Calculated properties

A C-for-O substitution in Cs2O2 [Immm] (Δμ at the growth limit of lowest defect ΔH_f) was studied in r2SCAN+rVV10 with HSE06 band edges, where its ΔE_f(q = 0) with the Fermi energy at the VBM equals 4.33 eV and its ΔE_f(q = -1) with the Fermi energy at the VBM equals 7.89 eV.
Within r2SCAN with HSE06 band edges, a F-for-S substitution in BeCdS2 [I-42d] (Δμ at the growth limit of lowest defect ΔH_f) (remark: further charges may be stable) is found to have a ΔE_f(q = +1) with the Fermi energy at the VBM of -0.18 eV, a ΔE_f(q = 0) with the Fermi energy at the VBM of 2.11 eV, a ΔE_f(q = -1) with the Fermi energy at the VBM of 4.33 eV and a ΔE_f(q = -2) with the Fermi energy at the VBM of 8.78 eV.